Simulation summary

(RPA+rSE)@PBEsol//r2SCAN+rVV10 predicts that the reaction OH(surface) + HCl(g) → Cl(surface) + H2O(g) on hydroxylated bixbyite Y₂O₃(111) surface bearing 3.1 bridging OH/nm², after 1.0 OH/nm² were substituted by Cl (cell area 1.94 nm²) (remark: not checked against measurements; rSE may overbind here) has a mean reaction energy (from zero up to this coverage) of -0.95 eV.
rev-vdW-DF2//r2SCAN+rVV10 predicts that the reaction H(g) → H(surface) on initially bare Al(110), after adsorbing 6.7 H per nm² (0.90 nm² cell) (remark: r2SCAN+rVV10 missed its lab check; a rebuilt layer, which a real surface needn't reach) has a mean reaction energy (from zero up to this coverage) of -2.43 eV.
RPBE//r2SCAN+rVV10 gives the reaction O(surface) + F2(g) → 2 F(surface) + 1/2 O2(g) on initially bare MgO(100), after replacing 11.4 O per nm² by 2 F each (cell area 1.41 nm²) (remark: not checked against measurements; a rebuilt layer, which a real surface needn't reach; the slab may be too thin) a mean reaction energy (from zero up to this coverage) of -4.92 eV.
RPBE//r2SCAN+rVV10 predicts that the reaction 1/2 H2(g) → H(surface) on H-saturated Si(111) (one H bonded to each top Si atom) after 3.5 H per nm² has been adsorbed (cell area 1.15 nm²) (remark: r2SCAN+rVV10 missed its lab check on metals; a rebuilt layer, which a real surface needn't reach) has a mean reaction energy (from zero up to this coverage) of 0.34 eV and a mean reaction energy (from 1.7 per nm² up to this coverage) of 0.35 eV.
HSE06//r2SCAN+rVV10 gives the reaction HCl(g) → HCl(surface, split or whole) on hydroxylated low-cristobalite SiO₂(101) with 4.9 non-geminal silanols per nm², after 4.9 HCl per nm² have adsorbed (cell area 1.63 nm²) (remark: not checked against measurements) a mean reaction energy (from zero up to this coverage) of -0.35 eV and a mean reaction energy (from 3.7 per nm² up to this coverage) of -0.38 eV.
RPBE//r2SCAN+rVV10 predicts that the reaction OH(surface) + HBr(g) → Br(surface) + H2O(g) on OH/H₂O-terminated GaN(0001) (3:1, one ligand on every top Ga) after OH-to-Br exchange at 1.0 sites/nm² (cell area 1.05 nm²) (remark: not checked against measurements; the polar slab has an unscreened field; the starting surface has a lower form) has a mean reaction energy (from zero up to this coverage) of -0.50 eV.
r2SCAN+rVV10 predicts that the reaction H(surface) + HBr(g) → Br(surface) + H2(g) on Si0.5Ge0.5(100)-(2×1), with one H on each dimer atom, after replacing 6.5 H per nm² by Br (1.23 nm² cell) (remark: this method missed its lab check on metals; one random arrangement of the alloy) has a mean reaction energy (from zero up to this coverage) of -0.83 eV and a mean reaction energy (from 4.9 per nm² up to this coverage) of -0.70 eV.
r2SCAN+rVV10 predicts that the reaction OH(surface) + HBr(g) → Br(surface) + H2O(g) on HfO₂(1̄11) in the monoclinic phase, hydroxylated, with 2.3 atop and 2.3 bridge-site OH per nm² and 3.1 OH per nm² exchanged for Br (cell area 1.31 nm²) (remark: not checked against measurements) has a mean reaction energy (from zero up to this coverage) of -0.48 eV and a mean reaction energy (from 1.5 per nm² up to this coverage) of -0.30 eV.
RPBE//r2SCAN+rVV10 gives the reaction 1/2 H2(g) → H(surface) on H adsorbed on clean Ir(100), coverage 0.9 nm⁻² (cell area 1.18 nm²) (remark: r2SCAN+rVV10 missed its lab check) a mean reaction energy (from zero up to this coverage) of -0.50 eV.
RPA@PBEsol//r2SCAN+rVV10 gives the reaction 1/2 H2(g) → H(surface) on H adsorbed on clean InP(110), coverage 5.4 nm⁻² (cell area 1.47 nm²) (remark: r2SCAN+rVV10 missed its lab check on metals) a mean reaction energy (from zero up to this coverage) of -0.13 eV.
HSE06//r2SCAN+rVV10 predicts that the reaction HBr(g) → HBr(surface, split or whole) on initially pristine α-Al₂O₃(0001) with HBr adsorbed at 5.1 nm⁻² (cell area 1.37 nm²) (remark: not checked against measurements) has a mean reaction energy (from zero up to this coverage) of -1.82 eV and a mean reaction energy (from 2.9 per nm² up to this coverage) of -1.66 eV.
rev-vdW-DF2//r2SCAN+rVV10 gives the reaction H(surface) + 1/2 I2(g) → I(surface) + 1/2 H2(g) on Ge(111), with one H on each top Ge atom, after replacing 4.8 H per nm² by I (1.25 nm² cell) (remark: r2SCAN+rVV10 missed its lab check on metals) a mean reaction energy (from zero up to this coverage) of -0.96 eV.
rev-vdW-DF2//r2SCAN+rVV10 gives the reaction HF(g) → F(surface) + 1/2 H2(g) on TiN(111), with a full layer of O in the places of the next N, after adsorbing 12.9 F per nm² (0.93 nm² cell) (remark: not checked against measurements; a rebuilt layer, which a real surface needn't reach) a mean reaction energy (from zero up to this coverage) of -0.68 eV.
RPBE//r2SCAN+rVV10 gives the reaction N(g) → N(surface) on N adsorbed on clean Ru(0001), coverage 11.9 nm⁻² (cell area 0.76 nm²) (remark: r2SCAN+rVV10 missed its lab check; a rebuilt layer, which a real surface needn't reach) a mean reaction energy (from zero up to this coverage) of -4.87 eV.
RPBE//r2SCAN+rVV10 predicts that the reaction N(surface) + 3 HF(g) → 3 F(surface) + NH3(g) on originally adsorbate-free β-Si₃N₄(101̄0) with 6.0 × 10¹⁴ N atoms/cm² each replaced by 3 F (cell area 1.32 nm²) (remark: not checked against measurements; a rebuilt layer, which a real surface needn't reach) has a mean reaction energy (from zero up to this coverage) of -4.68 eV and a mean reaction energy (from 4.5 per nm² up to this coverage) of -2.57 eV.
HSE06//r2SCAN+rVV10 gives the reaction OH(surface) + HF(g) → F(surface) + H2O(g) on OH-terminated β-Ga₂O₃(010) (5.8 terminal and 5.8 bridging groups per nm²) after exchange of 2.9 OH groups per nm² for fluorine (cell area 1.37 nm²) (remark: not checked against measurements) a mean reaction energy (from zero up to this coverage) of -0.44 eV and a mean reaction energy (from 0.7 per nm² up to this coverage) of -0.43 eV.